Calculations on the first transition state in the aqueous cleavage of the Si-O bond of Si(C6H5)(OH)2-OSiH3 (a cluster model of a low-k film or a silane's monolayer) by water (3 further explicit waters, in pure water, associative path; at this point: Si-O forms) with ωB97M-V/SMD//B3LYP-D4 yield a Si-O WBO (bond to leaving group) of 0.64, an intrinsic atomic orbital (IAO) charge on the Si center of 1.79 e, a partial charge on the leaving oxygen from intrinsic atomic orbital analysis of -1.03 e and a Wiberg bond order (WBO) of the forming silicon–oxygen bond of 0.23.

Calculations on P-4m2 InAlP₂ doped with 1.4×10²¹ cm⁻³ Ge (12.5% of the In sites) (ordered alloy, periodic array of neutral dopants, at the undoped r2SCAN lattice, no spin-orbit coupling) with TASK on r²SCAN geometries (remark: not checked against measurements) yield an energy of the conduction valley at 0.21 of the way from Γ to Z relative to the band edge in the undoped host of 0.113 eV and an E_C,R − E_CBM (undoped host) of 0.117 eV.

With DFT (r2SCAN), we obtain for a silicon atom occupying a boron lattice site next to an oxygen atom occupying a nitrogen lattice site in h-boron nitride (at the measured lattice, charge -2, atom: N with 2 B at 1.42 to 1.43 Å and 1 Si at 1.79 Å, 1.6 Å from the defect) a QTAIM atomic charge of N in the ground state of -2.24 e and a defect-induced change in the Bader charge on nitrogen of -0.02 e.

Calculations on interstitial H near the interface of amorphous Al2O3 on amorphous SiO2 (1.5 Å into the amorphous Al2O3 from interface 1, bonded to 1 O at charge +1, bonded to 2 Al at charge -1) with hybrid DFT (HSE06) (remark: one site in one model; the H stays a proton, with its electrons on the stack's own atoms; its depth differs with its charge; this method missed its lab check) yield an effective correlation energy U (negative for negative-U behavior), charge state 0 of -3.13 eV.

Calculations on the gas-phase protolysis SiF4 + PH3 → PH2SiF3 + HF with r²SCAN-D4//ωB97X-D3(BJ) yield a Δ_rH(298 K) of 130.7 kJ mol⁻¹.

With DFT (PBEsol), we obtain for the band of the bend of CH bonded to two C and Hf (the 5th highest in wavenumber of 6 such; 6 modes per cell) at the reacting site after the step Si-H* + Hf(MeCp)2Me(OMe) → Si-Hf(MeCp)2(OMe)* + CH4 on Si(100)-(2×1):H with one H bonded to each Si of every dimer (1.2 nm² cell) (remark: not checked against measurements; the product may have lower forms) an out-of-plane IR intensity per cell of 3.7 km/mol.

With r²SCAN on HSE06 geometries, we obtain for a tungsten atom occupying a hafnium lattice site next to a carbon atom occupying an oxygen lattice site in ordered Hf₀.₅Zr₀.₅O₂ (Pc, No. 7) (polar orthorhombic phase, Hf and Zr in alternate (001) planes, charge +1, spin 1/2, on the O site with 2 Hf and 1 Zr at a mean 2.11 Å, about C1 symmetry, nucleus: Zr with 6 O at 2.03 to 2.26 Å and 1 C at 2.36 Å, 2.36 Å from the atom with the most spin) (remark: hardly checked against measurements for such a metal; this charge is never the stable one; the isotropic part is numerically unsure by about 3 MHz; the isotropic part lacks core polarization; in a test radical the isotropic part was over 25% off the all-electron value) an isotropic component of the ⁹¹Zr hyperfine tensor of 5.50 MHz.

With r²SCAN+rVV10, we obtain for GaN with dual cation substitution by Be (8.33%) and Sn (8.33%) in the layered-hexagonal (h-BN-type) phase, layers held planar (stress-free, one quasi-random Ga40Be4Sn4N48 cell) (remark: not checked against measurements) an E − E_wz of 426.8 meV per formula unit.